Computed values

amorphous phase of InGaZnO4 (3 K/ps quench), O atom (bonded to 2 In and 2 Ga; 3.98 Å from the defect) at interstitial H (charge +1; as a hydroxyl; nearest metals Ga at 2.3 Å, In at 2.5 Å, In at 2.8 Å, In at 3.1 Å and Zn at 3.2 Å) by DFT (r2SCAN) (remark: such values missed their lab check; a learned potential made the glass) -> ¹⁷O quadrupole coupling constant (C_Q) -2.16 MHz, asymmetry ηQ of the quadrupole coupling tensor 0.83
amorphous In-Ga-Zn-O (In:Ga:Zn = 1:1:2), O atom (bonded to 2 Ga and 1 Zn; 3.66 Å from the defect) at an O vacancy holding one H (charge -1; as H on metal; the missing O was bonded to 2 Ga and 1 Zn; nearest metals In at 1.8 Å, Zn at 2.1 Å, Ga at 2.7 Å, In at 3.0 Å and Ga at 3.1 Å) by DFT (r2SCAN) (remark: such values missed their lab check; a learned potential made the glass; it may ionize in a larger cell; metals trap two of the electrons, and in HSE06 such forms are almost never as stable as charge +1) -> ¹⁷O quadrupole coupling constant (C_Q) 4.92 MHz, asymmetry ηQ of the quadrupole coupling tensor 0.14
amorphous In-Ga-Zn-O (In:Ga:Zn = 2:3:1), O atom (bonded to 2 Ga and 1 Zn; 2.98 Å from the defect) at an O vacancy holding two H (charge 0; as two H on metals; the missing O was bonded to 1 In and 2 Ga; nearest metals Ga at 1.8 Å, In at 2.1 Å, Ga at 2.5 Å, Zn at 3.3 Å and Ga at 3.4 Å) by HSE06 on r2SCAN geometries (remark: such values missed their lab check; a learned potential made the glass) -> ¹⁷O quadrupole coupling constant (C_Q) 5.67 MHz
amorphous In-Ga oxide (In:Ga = 1:1), O atom (bonded to 3 Ga; 2.82 Å from the defect) at an O vacancy holding two H (charge 0; as two H on metals; the missing O was bonded to 2 In and 1 Ga; nearest metals Ga at 1.9 Å, In at 2.1 Å, In at 2.2 Å, Ga at 3.6 Å and In at 3.7 Å) by LAK on r2SCAN geometries (remark: such values missed their lab check; a learned potential made the glass) -> ¹⁷O quadrupole coupling constant (C_Q) 6.02 MHz